We ran r2SCAN+rVV10 on GaB$_{5}$N$_{4}$P$_{2}$ (Amm2, orthorhombic) (at 1.5 GPa) and found that its calculated band gap is 0.24 eV.